Calculated properties

hydrogen abstraction from CH3OH* by hfac* yielding CH3O* and Hhfac* on the (211) face of rhodium, Hhfac: hexafluoroacetylacetone (enol), hfac: hexafluoroacetylacetonate | harmonic transition-state theory on optB88-vdW//rev-vdW-DF2 (remark: the same calculation in rev-vdW-DF2 missed its lab check on barriers) | log10 of the forward rate constant in s⁻¹ (200 °C, per site at unit coverages): 10.1 | log10 of the forward rate constant in s⁻¹ (300 °C, per site at unit coverages): 10.4 | log10 of the forward rate constant in s⁻¹ (400 °C, per site at unit coverages): 10.7 | log10 of the backward rate constant in s⁻¹ (300 °C, per site at unit coverages): 7.9
the reaction H2O* → OH* + H* on Ru(0001) precovered with 1.3 PhEt per nm², 1.59 nm² cell, PhEt: ethylbenzene | harmonic transition-state theory on RPBE//rev-vdW-DF2 | log10 of the forward rate constant in s⁻¹ (200 °C): 7.3 | log10 of the forward rate constant in s⁻¹ (300 °C): 8.3 | log10 of the forward rate constant in s⁻¹ (400 °C): 8.9 | log10 of the backward rate constant in s⁻¹ (300 °C, per site at unit coverages): 5.3
H-transfer step from adsorbed CH2CHO to the Mo(110) surface, CH2CHO* → CH2CO* + H* | harmonic transition-state theory on optB88-vdW//rev-vdW-DF2 (remark: the same calculation in rev-vdW-DF2 missed its lab check on barriers) | log10 of the forward rate constant in s⁻¹ (200 °C): 8.1 | log10 of the forward rate constant in s⁻¹ (300 °C): 9.0 | log10 of the forward rate constant in s⁻¹ (400 °C): 9.7 | log10 of the backward rate constant in s⁻¹ (300 °C, per site at unit coverages): 5.5
H-transfer step from adsorbed CH2C(O)CHCHCHCH to the Ir(211) surface, CH2C(O)CHCHCHCH* → CHCHCHCHC(CH)O* + H* | harmonic transition-state theory on RPBE//rev-vdW-DF2 | log10 of the forward rate constant in s⁻¹ (200 °C): 5.9 | log10 of the forward rate constant in s⁻¹ (300 °C): 7.2 | log10 of the forward rate constant in s⁻¹ (400 °C): 8.1 | log10 of the backward rate constant in s⁻¹ (300 °C, per site at unit coverages): 5.1